Computed values

DLPNO-CCSD(T)/CBS//B3LYP-D4 plus ωB97M-V/SMD solvation with no outer waters run on substitution of NH₃ for H₂O in aqueous [Ru(H₂O)₆]²⁺ to form [Ru(NH₃)(H₂O)₅]²⁺ (remark: the same calculation in ωB97M-V/SMD missed its lab check; the method's mean absolute error on like measurements is 9.5 log units) finished: log K for binding at 25 °C = 10.3
ωB97M-V/SMD//B3LYP-D4 with 12 explicit outer waters run on [Ru(H₂O)₆]³⁺(aq) + HPO₄²⁻(aq) ⇌ [Ru(HPO₄)(H₂O)₅]⁺(aq) + H₂O, ligand, in any protonation state: phosphate (remark: this method missed its lab check; the method's mean absolute error on like measurements is 1.8 log units) finished: log K for binding at 25 °C = 9.1, ΔrG⦵(25 °C) = -51.9 kJ/mol
PBE0-D3(BJ)/SMD//B3LYP-D4 with 12 explicit outer waters run on the aqueous equilibrium [Fe(H2O)6]³⁺ + C2H3N3 ⇌ [Fe(C2H3N3)(H2O)5]³⁺ + H2O, ligand, in any protonation state: 1,2,3-triazole (remark: the same calculation in ωB97M-V/SMD missed its lab check; the method's mean absolute error on like measurements is 2.2 log units) finished: log K for binding at 25 °C = -1.2
LC-ωPBE-D3(BJ)/SMD//B3LYP-D4 with no outer waters run on aqueous complexation reaction [Au(H₂O)₄]³⁺ + C₃H₃N₂⁻ = [Au(C₃H₄N₂)(OH)(H₂O)₂]²⁺ + H₂O, ligand, in any protonation state: imidazole (remark: the same calculation in ωB97M-V/SMD missed its lab check; the method's mean absolute error on like measurements is 8.8 log units) finished: log K for binding at 25 °C = 57.1
r2SCAN-D4/SMD//B3LYP-D4 with 12 explicit outer waters run on solution-phase equilibrium C₂H₃O₂⁻ + [Fe(H₂O)₆]²⁺ ⇌ [Fe(C₂H₃O₂)(H₂O)₅]⁺ + H₂O (solvent: water), ligand, in any protonation state: acetate (remark: the same calculation in ωB97M-V/SMD missed its lab check; the method's mean absolute error on like measurements is 1.9 log units) finished: log K for binding at 25 °C = 2.9
r2SCAN-D4/SMD//B3LYP-D4 with no outer waters run on aqueous complexation reaction [Ru(H₂O)₆]³⁺ + CH₃S⁻ = [Ru(CH₃S)(H₂O)₅]²⁺ + H₂O, ligand, in any protonation state: methanethiolate (remark: the same calculation in ωB97M-V/SMD missed its lab check; the method's mean absolute error on like measurements is 8.8 log units) finished: log K for binding at 25 °C = 39.6
ωB97M-V/C-PCM//B3LYP-D4 with no outer waters run on the aqueous equilibrium [Pt(H2O)4]²⁺ + C3H3N2⁻ ⇌ [Pt(C3H4N2)(OH)(H2O)2]⁺ + H2O, ligand, in any protonation state: imidazole (remark: the same calculation in ωB97M-V/SMD missed its lab check) finished: log K for binding at 25 °C = 42.4
PBE0-D3(BJ)/SMD//B3LYP-D4 with no outer waters run on addition of NH₃ to [Sn(NH₃)₂(H₂O)₂]²⁺ to form [Sn(NH₃)₃(H₂O)₂]²⁺ in aqueous solution (remark: the same calculation in ωB97M-V/SMD missed its lab check; the method's mean absolute error on like measurements is 8.8 log units) finished: log K for binding at 25 °C = 3.9
ωB97M-V/C-PCM//B3LYP-D4 with no outer waters run on addition of NH₃ to [Zn(NH₃)₄]²⁺ to form [Zn(NH₃)₅]²⁺ in aqueous solution (remark: the same calculation in ωB97M-V/SMD missed its lab check) finished: log K for binding at 25 °C = -0.5
ωB97M-V/C-PCM//B3LYP-D4 with no outer waters run on aqueous equilibrium [Ti(H2O)7]⁴⁺ + Cl⁻ ⇌ [TiCl(H2O)5]³⁺ + 2 H2O (remark: the same calculation in ωB97M-V/SMD missed its lab check) finished: log K for binding at 25 °C = 22.7
ωB97M-V/SMD//B3LYP-D4 with no outer waters run on aqueous-phase ligand exchange [Zn(H₂O)₆]²⁺ + C₄H₄O₅²⁻ → [Zn(C₄H₄O₅)(H₂O)₅] + H₂O, ligand, in any protonation state: L-malate (remark: this method missed its lab check; the method's mean absolute error on like measurements is 8.1 log units) finished: log K for binding at 25 °C = 11.0, ΔrG⦵(25 °C) = -62.7 kJ/mol
ωB97M-V/SMD//B3LYP-D4 with 12 explicit outer waters run on [Fe(H₂O)₆]³⁺(aq) + C₃H₅O₃⁻(aq) ⇌ [Fe(C₃H₅O₃)(H₂O)₄]²⁺(aq) + 2 H₂O, ligand, in any protonation state: L-lactate (remark: this method missed its lab check; the method's mean absolute error on like measurements is 1.8 log units) finished: log K for binding at 25 °C = 2.4, ΔrG⦵(25 °C) = -13.7 kJ/mol